Simulation summary

We ran RPBE at r2SCAN's lattice on the complex formed by a substitutional boron impurity and an iron interstitial in silicon (charge state +1, Cs symmetry, close to C3v) and found that its mean bond length d_B–Si from the defect B to its 4 nearest Si atoms (64-atom host supercell, 1×1×1 k-mesh) is 2.126 Å.